Zn27Se26 [F-43m]
functional: r2SCAN
ΔH_f: -0.79 eV per atom